BaFePtO6 [P-31c], spins ferromagnetic
functional: r2SCAN
energy of formation: -1.43 eV/atom

W3OsS4 [P-1]
functional: r²SCAN+rVV10
remark: doubtful: it includes the strain energy of another functional's geometry
energy of formation: -0.29 eV/atom

AgYPo2 [R-3m]
functional: TM
energy of formation: -0.60 eV/atom

AlInSi2Te6 [P312]
functional: MACE-MPA-0+D3(BJ) (machine-learned potential)
energy of formation: -0.23 eV/atom

NbTi2Si2C5 [P3m1]
functional: r2SCAN
energy of formation: -0.15 eV/atom

KLuO2 [P63/mmc]
functional: HSE06
energy of formation: -2.86 eV/atom

NaHgSe [C2/m]
functional: r2SCAN
energy of formation: -0.71 eV/atom

CoCu3C6N6 [P-31m]
functional: revTPSS
remark: doubtful: it includes the strain energy of another functional's geometry
energy of formation: 0.36 eV/atom

NiTaMo4 [Cmmm]
functional: rMS-RPBEl
remark: doubtful: it includes the strain energy of another functional's geometry
energy of formation: 0.12 eV/atom

RuAg3Co2 [P3m1]
functional: PBEsol
energy of formation: 0.27 eV/atom

Pd2Ni2SnGe [C2/m]
functional: SevenNet-0 (machine-learned potential)
energy of formation: -0.43 eV/atom

AlFeO3 [R-3c]
functional: PBEsol
remark: doubtful
energy of formation: -1.94 eV/atom

MgBeZn2Se4 [Ama2]
functional: HSE06
energy of formation: -0.99 eV/atom

Pt5CuP [P4/mmm]
functional: rSCAN
remark: doubtful: it includes the strain energy of another functional's geometry
energy of formation: -0.27 eV/atom

BaLaPt [P4/nmm]
functional: HSE06
remark: doubtful: it includes the strain energy of another functional's geometry
energy of formation: -0.78 eV/atom

Cd6Se5Te [P-3m1]
functional: rMS-RPBEl
remark: doubtful: it includes the strain energy of another functional's geometry
energy of formation: -0.37 eV/atom